Computed values

r2SCAN+rVV10 predicts that the reaction GeH4(g) → GeH3* + H* (dissociative adsorption) at two neighbouring atoms of a step's edge (bare C and bare C) on stepped (0001) surface of 4H-SiC (bilayer step height), all other surface sites capped by H (A = 2.62 nm² per surface cell) (remark: its electronic state is in doubt; the saddle covers only part of the step) has a R(Ge-C) in the transition-state geometry, new bond of 4.39 Å, a R(H-C) in the transition-state geometry, new bond of 1.68 Å, a TS bond length of the Ge–H bond that is cleaved of 1.63 Å and a lower bound on the TS imaginary frequency of 429 cm-1. r2SCAN+rVV10 predicts that the band of the O-H stretch of OH bonded to Si (one mode per cell) at the reacting site after the step Hf-O-H* + TiCl4 → Hf-O-TiCl3* + HCl (earlier: HfCl4 binds at O-H and loses Cl as HCl, then H2O replaces the grafted group's Cl with OH, releasing HCl (three times)) on α-cristobalite SiO2(101) surface with 4.9 single silanol groups per nm² (in-plane cell area of 1.6 nm²) (remark: not checked against measurements; the product may have lower forms) has an infrared band strength per cell for out-of-plane polarisation of 4.8 km/mol. hybrid DFT (HSE06) predicts that In on Hf's site next to Y on Hf's site in monoclinic HfO2 in P21/c (charge -1, spin 1/2, about C1 symmetry, nucleus: O with 4 Hf at 2.14 to 2.26 Å, 2.69 Å from the atom with the most spin) (remark: this charge is never the stable one) has a ¹⁷O A_iso of -4.54 MHz, an anisotropic part b of the ¹⁷O hyperfine interaction (A∥ = a_iso + 2b) of -4.76 MHz, an e²qQ/h for ¹⁷O of 0.69 MHz, an EFG asymmetry (Vxx − Vyy)/Vzz of 0.87, a Voronoi atomic spin population ρ of 0.024 electrons and a PAW-sphere s spin population of the atom of 0.001 electrons. LAK on r2SCAN geometries gives a Ga atom (bonded to 4 O at 1.82 to 1.90 Å) (the higher in coupling of 2 such) in a-GaZnO (Ga:Zn = 1:1) (pristine, quenched model 6) (remark: such values missed their lab check; a learned potential made the glass) a ⁷¹Ga quadrupolar coupling constant C_Q of 24.7 MHz.